Computed values

Nb1 O9 Pb3 Ta1 Zn1 (P3m1) | HSE06 | computed Eg^dir 4.197 eV